Calculated properties

At the r²SCAN shifted to the HSE06 gap + SOC level, At2ClLi3 in Imm2 shows a photon energy at which the direct absorption coefficient reaches 1 μm⁻¹ of 3.50 eV, a calculated onset–gap separation (E_onset − E_gap) of 0.10 eV, a photon energy at which the direct absorption coefficient reaches 10 μm⁻¹ of 4.63 eV, a direct contribution to the absorption coefficient at 589 nm of 0.00 per μm and a η_max of an ideal 0.5 μm thick solar cell (direct transitions only) of 1.3 %.
At the DFT-r2SCAN level, PdRh in R-3m shows a 4d-projected local density of states at the Fermi level per eV per rhodium atom of 1.94 and a 4d-projected local density of states at the Fermi level per eV per palladium atom of 1.40.